rev-vdW-DF2 gives Cl elimination from adsorbed TaCl₅ to adsorbed TaCl₄ on Al-terminated Al₃Ta(110) already carrying 7.2 Cl/nm² (1.4 nm² cell) (remark: the barrier may be far too high, as the path may not begin at the reactant's lowest pose; the surface itself rearranges; counts from the reactant's rearranged layer; may include a further rebuilding of the surface; DFT didn't follow the whole path) a Ta-Cl bond length in the transition state (breaking bond) of 3.18 Å, a transition-state imaginary-mode wavenumber with immobile slab atoms, sign dropped of 47 1/cm, a net Bader charge on the adsorbate in the activated complex of -1.03 e and a ΔZPE‡ (forward) of -0.01 eV.